[r2SCAN+rVV10] monoclinic GaBa8N2 in C2/m, no. 12: nearest-neighbour bond length d(Ba–N) = 2.43 Å, nearest-neighbour bond length d(Ba–Ga) = 3.34 Å